Simulation summary

compound	symmetry	theory	Voigt–Reuss–Hill shear modulus [GPa]	Young's modulus E in the Hill approximation [GPa]	second-order elastic constant C11 [GPa]	second-order elastic constant C12 [GPa]	second-order elastic constant C13 [GPa]	second-order elastic constant C33 [GPa]
CsLiNb2O6	#123	MACE-MPA-0 (machine-learned potential)	88.57	224.3	286.4	117.4	76.19	329.5